Simulation summary

crystal  space group  theory  remark  magnetic moment [μB/atom]
NiOs5P  P4/mmm  r²SCAN  -  0.0
Cs2TlGdO4  P21  r²SCAN  the magnetic order is undecided  0.9
BiSiTe3  R-3  r²SCAN+D4  -  0.0
bismuthyl fluoride  Cccm  HSE06  -  0.0
HfVAl  R-3m  r²SCAN  -  0.1
Li2PtSi  F-43m  r²SCAN  -  0.0
C4H8PO4N3  P1  r²SCAN+D4  -  0.0
EuNiCuP2  I-4m2  r²SCAN  the magnetic order is undecided  1.3
La2Hf4O11  Cm  r²SCAN  -  0.0
Ti2Co4SnSi  R-3m  r²SCAN  -  0.5
EuCdSi  P-6m2  r²SCAN  -  2.4
K3Cu2F7  Immm  HSE06  -  0.0